Calculated properties

Formula & Symmetry & System & Theory & Result \\
\hline
cubic Rb$_3$Bi & - & - & SevenNet-l3i5 (machine-learned potential) & mean atomic volume 48 A^3/atom \\
FeMg3S8 & R-3 & -4.5% biaxial strain in the (11-20) plane & GW (G0W0@PBE) & calculated minimum direct energy gap 1.265 eV \\